DFT results

formula	symmetry	expt.	method	calculated band gap [eV]
monoclinic Hg₃CrO₂F₆	No. 12	-	HSE06	2.52
tetragonal La₂YSnO	No. 123	-	r2SCAN	0.00
orthorhombic FrAuThTe₃	No. 63	-	r2SCAN+rVV10	1.28
triclinic C₁₄H₁₂N₂O	No. 2	-	HSE06	3.46
monoclinic SiO₂	No. 12	SiO2 (amorphous, fused silica): band gap = 8.9 eV	HSE06	7.30
monoclinic MnPd₆Ag₃	No. 11	-	r2SCAN	0.00
monoclinic CsGaTe₂	No. 15	-	HSE06	2.29
orthorhombic K₂PdBi₂	No. 63	-	r2SCAN+rVV10	0.47
tetragonal Ba₂PdZn₄Si₃	No. 115	-	HSE06	0.00
monoclinic RbReCl₆	No. 15	-	r2SCAN+rVV10	0.00
monoclinic C₁₂H₆N₂S₄	No. 14	-	r2SCAN+rVV10	1.86
monoclinic Ni₂FeGe	No. 11	-	HSE06	0.00